DFT results

Q: What does PBEsol give for NiPt3Si3Ti [Cmm2] (remark: doubtful: the cell and its end members may not have kept one structure)?
A: The mixing enthalpy with respect to Cmm2 Ni4TiSi3 and Cmm2 Pt4TiSi3 is -6.744 meV/atom.